Simulation summary

## HfZrTiS6 (Cm, no. 8), 2D sheet, 1 ML
HSE12s results
computed minimum direct band gap: 1.636 eV

## ScTlGeCl6 (P312, no. 149), (11-20) facet, t_film = 6.7 Å
LDA results
computed minimum direct band gap: 3.337 eV

## NaBeP (P63/mmc, no. 194), (11-20) facet, t_film = 5.5 Å
HSE06 results
computed minimum direct band gap: 2.385 eV

## Tl2HgBr4 (C2/m, no. 12), (001) facet, t_film = 22.2 Å
BEEF-vdW results
computed minimum direct band gap: 2.174 eV

## KGaSe2 (C2/c, no. 15), (001) facet, t_film = 21.4 Å
HSE06 results
computed minimum direct band gap: 3.407 eV

## TlCl (thallium monochloride) (Fm-3m, no. 225), (001) facet, t_film = 15.8 Å
LDA results
computed minimum direct band gap: 2.423 eV
measured: bulk TlCl (Pm-3m): smallest direct gap = 3.42 eV

## ordered In0.5Al0.5P0.25Sb0.75 (Cm, no. 8), (010) facet, t_film = 4.4 Å
BEEF-vdW results
computed minimum direct band gap: 1.704 eV

## ordered AgIn0.5Ga0.5SeTe (C2, no. 5), (100) facet, t_film = 15.6 Å
PBEsol results
remark: doubtful: the gap is so narrow that the bands may be crossed or inverted
computed minimum direct band gap: 0.200 eV

## Zn2GaNO2 (Cmc21), (100) surface, 9.6 Å film
r²SCAN+D4 results
computed minimum direct band gap: 1.904 eV

## SrUO4 (R-3m), (11-20) surface, 3.9 Å film
HISS results
computed minimum direct band gap: 4.738 eV

## Cd3SeTe2 (Cc, no. 9), (010) facet, t_film = 20.2 Å
HISS results
computed minimum direct band gap: 2.056 eV

## BaInTaO5, (110)-oriented film, ~11 Å thick, indexed on the ordered crystal's axes, outermost Ba replaced by Pb
HISS results
computed minimum direct band gap: 4.861 eV

## ordered AlP0.5As0.5 (Pmn21, no. 31), (100) facet, t_film = 9.8 Å
MS1 results
computed minimum direct band gap: 2.272 eV

## Si (elemental silicon) (C2/m, no. 12), (100) facet, H-capped slab of thickness 12.0 Å
HISS results
computed minimum direct band gap: 2.002 eV
measured: bulk Si (Fd-3m): smallest direct gap = 3.4 eV (298 K, at Γ)

## Al4N2PAs (P3m1, no. 156), (11-20) facet, t_film = 5.3 Å
HLE17 results
computed minimum direct band gap: 2.182 eV

## ordered Mg0.5Cd0.25Zn0.25Te (R3m, no. 160)
HSE06 results
computed minimum direct band gap: 2.065 eV